Calculated properties

beta-Si₃N₄, titanium interstitial, μ_tot(q = 0) = 2 μB, μ_tot(q = -1) = 1 μB, q = -1 in a metastable atomic configuration
functional: DD-r2SCAN + one-dimensional multiphonon theory with HSE06 coupling
remark: one charge is never the lowest (negative U); such values missed their lab check badly, and real capture can be far faster
electron capture cross section by direct multiphonon emission at room temperature for the defect in charge state 0: 1.3e-16 cm²

gas-phase dissociative electron attachment e⁻ + WO2Me2 → W(O)Me2⁻ + O
functional: CCSD(T)//ωB97X-D3(BJ)
remark: not checked against measurements; some of this molecule's thresholds have a large triples correction
thermochemical threshold at 0 K: 6.51 eV

Hf in place of Al at the 180° domain wall on (10-10) in wurtzite AlN, the zigzag inversion boundary IDB*, at +2% biaxial strain across the polar axis, charge +1, one defect per 93 Å² of wall, wall moving held flat
functional: HSE06 on r2SCAN+rVV10 geometries
remark: not checked against measurements; uncorrected for its images' field, which can attract the wall
barrier to the wall stepping through the defect in the more favorable direction: 2.230 eV
energy barrier for the domain wall to step through the defect in the harder direction: 2.273 eV
overall DW propagation barrier across the defect site (easier direction): 2.569 eV
highest overall energy barrier for domain-wall motion past the defect in the harder direction: 2.614 eV

Nb₂B₃ (space group Cmcm), r2SCAN-optimized geometry with lattice parameters c < a < b
functional: hybrid DFT (HSE06)
a-axis ρ₀λ figure of merit in the constant-mean-free-path approximation: 10.8 ×10⁻¹⁶ Ω m²
ρ₀λ product along b (constant mean free path approximation): 14.9 ×10⁻¹⁶ Ω m²
ρ₀λ product along c (constant mean free path approximation): 8.72 ×10⁻¹⁶ Ω m²
ρλ (constant λ, from direction-averaged σ): 10.9 ×10⁻¹⁶ Ω m²

EtCOOH adsorbed on amorphous SiO2 with 4.1 OH per nm², associative (non-dissociative) adsorption at 0.69 nm⁻²
functional: r2SCAN+rVV10
remark: this method missed its lab check; one small patch, and a learned potential made the glass; the surface is metastable, as it has a lower form
electronic adsorption energy ΔE_ads, exothermic negative: -1.18 eV

single gas-phase pair of neutral Si and S atoms, lowest-lying state found, central collision (b = 0), energy in the centre-of-mass frame
functional: scalar-relativistic MP2
remark: not checked against measurements
minimum interatomic separation R_min in a collision at 1000 eV: 0.4158 Å
minimum interatomic separation R_min in a collision at 3000 eV: 0.2506 Å

HCO(ads) → CH(ads) + O(ads) on the Ni(111) surface
functional: RPBE//rev-vdW-DF2
E_TS − E_IS, with the adsorbed reactant as initial state: 1.10 eV

anatase-type TiO₂ doped with 1 Ti-site In and 1 O-site Cl per 8 formula units, lowest in energy of the arrangements tried, cell shape and volume relaxed, space group P1, parent anatase cell axes with a ≤ b
functional: r2SCAN+rVV10
remark: not checked against measurements; functionals give different forms of the anatase cell; functionals disagree on how polar it is; includes local shifts around the defects
mean polar off-centring of titanium along the a axis: 0.013 Å
b component of the average Ti polar displacement: 0.170 Å
site-averaged Ti polar displacement δ_c: 0.035 Å
polarization estimated from nominal ionic charges: 16.6 μC/cm²

fcc Ir (space group Fm3̄m), ruthenium–vacancy pair, at the energy minimum of the migration path
functional: DFT (r2SCAN)
remark: a rival form or path lies close; the same calculation in PBEsol missed its lab check
relaxation volume: -6.1 Å3

AlH2 adsorbed on Cu(111)
functional: r2SCAN+rVV10//rev-vdW-DF2
remark: the same calculation in rev-vdW-DF2 missed its lab check; some starts fell apart, so it may be short-lived
formation energy relative to Al(s) and H₂(g): -0.42 eV

hydrogen-terminated silicon (110) surface with one H atom on each topmost Si, reaction Si-H* + SiH3Cl → Si-SiH3* + HCl, in-plane cell area 1.25 nm²
functional: HSE06-D3(BJ)//r2SCAN+rVV10
remark: not checked against measurements
ΔE_rxn (separated reactants → adsorbed products): 0.35 eV
energy of the separated products relative to the separated reactants: 0.52 eV
desorption energy of the gaseous by-product: 0.18 eV

clean W(110), reaction Hf(NMe2)4 → C8H23HfN4* + H* (by C-H scission; Hf(NMe2)4 = tetrakis(dimethylamido)hafnium) at a full inhibitor layer of HCOOH (bound by HCOOH → CHO2* + ½ H2; 7.4 per nm²), in-plane cell area 1.48 nm²
functional: r2SCAN+rVV10
remark: the inhibitors move aside, over an unknown barrier
d(C–H) of the reacting pair at the TS: 1.42 Å
d(H–W) of the reacting pair at the TS: 2.00 Å
d(C–W) of the reacting pair at the TS: 3.34 Å